Formula & System & Functional & Remark & Total electron-impact ionization cross section at 8 eV [Å²] & Total electron-impact ionization cross section at 10 eV [Å²] & Total electron-impact ionization cross section at 12 eV [Å²] & Total electron-impact ionization cross section at 15 eV [Å²] & Total electron-impact ionization cross section at 20 eV [Å²] & Total electron-impact ionization cross section at 30 eV [Å²] \\
\hline
gaseous HfCl(OH)2 & name: chlorodihydroxohafnium & binary-encounter-Bethe (BEB) theory on G0W0 levels//ωB97X-D3(BJ) & not checked against measurements & 0.191 & 0.558 & 0.947 & 2.68 & 5.40 & 8.93 \\
gaseous ZrClI & name: chloroiodozirconium & binary-encounter-Bethe (BEB) theory on G0W0 levels//ωB97X-D3(BJ) & not checked against measurements & 0.0711 & 0.606 & 2.02 & 4.89 & 8.50 & 12.4 \\
gaseous Hf(NMe2)2(OiPr) & name: bis(dimethylamido)(isopropoxo)hafnium & binary-encounter-Bethe (BEB) theory on G0W0 levels//ωB97X-D3(BJ) & not checked against measurements & 0.735 & 1.90 & 3.47 & 6.77 & 14.1 & 24.3 \\
gaseous WI3 & name: tungsten triiodide & binary-encounter-Bethe (BEB) theory on G0W0 levels//ωB97X-D3(BJ) & not checked against measurements & 0.0107 & 0.576 & 2.86 & 7.48 & 13.1 & 19.4 \\
gaseous W(CO)4(py) & name: tetracarbonyl(pyridine)tungsten & binary-encounter-Bethe (BEB) theory on Hartree-Fock orbitals with an ωB97M-V threshold & not checked against measurements & 0.345 & 1.71 & 3.06 & 5.12 & 9.60 & 17.8 \\
gaseous MoCl(NMe2) & name: chloro(dimethylamido)molybdenum & binary-encounter-Bethe (BEB) theory on G0W0 levels//ωB97X-D3(BJ) & not checked against measurements & 0.0303 & 0.660 & 1.85 & 4.28 & 8.36 & 13.7 \\
gaseous CoCp(CO)(py) & name: carbonyl(cyclopentadienyl)(pyridine)cobalt & binary-encounter-Bethe (BEB) theory on G0W0 levels//ωB97X-D3(BJ) & not checked against measurements; a ground state's spin is unsure & 0.422 & 1.45 & 2.81 & 5.91 & 12.3 & 22.2 \\
gaseous Cr(acac)2 & name: bis(acetylacetonato)chromium & binary-encounter-Bethe (BEB) theory on G0W0 levels//ωB97X-D3(BJ) & not checked against measurements & 0.0237 & 0.725 & 2.09 & 5.17 & 12.7 & 23.8 \\